{"compound": "three-coordinate N in the HfO2 layer of a HfO2 (5 nm)/SiO2 (1.5 nm) gate stack", "method": "DFT-PBEsol", "equivalent oxide thickness [nm]": 2.63}